Formula  Symmetry  System  Method  Remark  Result
LaNi₂Al₅  Immm, No. 71  -  MACE-MPA-0 (machine-learned potential)  -  V/N 17 Å³/atom
ordered Hf₀.₂₅Zr₀.₇₅CoNiIn  P-43m, No. 215  -  DFT-r2SCAN  -  total magnetic moment per atom 0.5 μ_B/atom
TiW₂TaC₄  C2/m, No. 12  -  WC  doubtful: it includes the strain energy of another functional's geometry  E_form -0.4 eV atom⁻¹
NaLi2IrH6  P-3m1  -  DFT (LDA)  without LO-TO splitting  ω_max(Γ) 2104 cm⁻¹
ordered PbZn₀.₅Hg₀.₅Te₂  Cmmm, No. 65  -  PET-MAD-S 1.6 (machine-learned potential)  without LO-TO splitting  ω_max(Γ) 219 cm⁻¹
Nb2P3  C2/m  -  DFT-r2SCAN  -  mean density of states in a window of roughly ±0.2 eV centred on EF 0.533 states/eV per atom
In₃Al₂N₄As  Imm2, No. 44  +0.8% biaxial strain in the (001) plane  WC  -  calculated energy gap 0.0 eV
CuPTe₃  Cmc2₁, No. 36  on the lattice of CuAsTe3  DFT-PBEsol  -  calculated energy gap 0.0 eV